Computed values

[MACE-MPA-0+D3(BJ) (machine-learned potential)] GdAlO3 (space group R-3c), +3% uniaxial strain along [1-100], other dimensions held: strain energy per atom = 10.03 meV atom⁻¹, tension-positive uniaxial stress = 10.03 GPa
[rigid-ion Morse (force field)] barium copper oxide (BaCu2O2) (space group I41/amd), (100) plane strained biaxially by -4.5%, remaining dimensions unchanged: strain energy per atom = 39.52 meV atom⁻¹, direction-averaged in-plane stress σip (positive for tension) = -10.12 GPa
[MACE-MPA-0 (machine-learned potential)] iron molybdenum silicide (FeMoSi2) (space group P21), (001) plane strained biaxially by +2%, remaining dimensions unchanged: strain energy per atom = 11.64 meV atom⁻¹, direction-averaged in-plane stress σip (positive for tension) = 6.742 GPa
[GGA-PBE] tin platinum sulfide (SnPtS4) (space group P2/m), (100) plane strained biaxially by +2%, remaining dimensions unchanged (remark: doubtful: it includes the strain energy of another functional's geometry): strain energy per atom = -7.655 meV atom⁻¹
[PET-OMat-S (machine-learned potential)] K3RbSeTe4 (space group Imm2), -0.5% (001) biaxial strain: strain energy per atom = 0.172 meV atom⁻¹, direction-averaged in-plane stress σip (positive for tension) = -0.127 GPa
[PET-OMat-S (machine-learned potential)] lanthanum nickel oxide (La2NiO4) (space group Fmmm), +2.4% (110) biaxial strain: strain energy per atom = 10.79 meV atom⁻¹, direction-averaged in-plane stress σip (positive for tension) = 5.082 GPa
[PET-MAD-S 1.6 (machine-learned potential)] zirconium tantalum silicide (ZrTa3Si2) (space group Pmc21), +3% (001) biaxial strain: strain energy per atom = 26.76 meV atom⁻¹, direction-averaged in-plane stress σip (positive for tension) = 8.151 GPa
[PET-OMat-S (machine-learned potential)] BiCuSeO (space group P4/nmm), -3% biaxial strain in the (110) plane: strain energy per atom = 13.05 meV atom⁻¹, direction-averaged in-plane stress σip (positive for tension) = -4.157 GPa
[GFN1-xTB (tight binding)] W3Se5S, 2D sheet, isotropic in-plane strain of +1%: strain energy per atom = 2.328 meV atom⁻¹, average in-plane stress (tensile positive) = 1.194 N/m
[GGA-PBEsol] intermetallic Pt2Al9 (space group P21/c), +1.5% (001) biaxial strain (remark: doubtful): strain energy per atom = 5.370 meV atom⁻¹
[MACE-MPA-0 (machine-learned potential)] Sr2LaRuO6 (space group R-3), +3% biaxial strain in the (11-20) plane: strain energy per atom = 13.88 meV atom⁻¹, direction-averaged in-plane stress σip (positive for tension) = 4.654 GPa
[PET-MAD-S 1.6 (machine-learned potential)] Sc5Al2N7 (space group R-3m), +2% uniaxial strain along [0001]: strain energy per atom = 5.678 meV atom⁻¹, tension-positive uniaxial stress = 8.844 GPa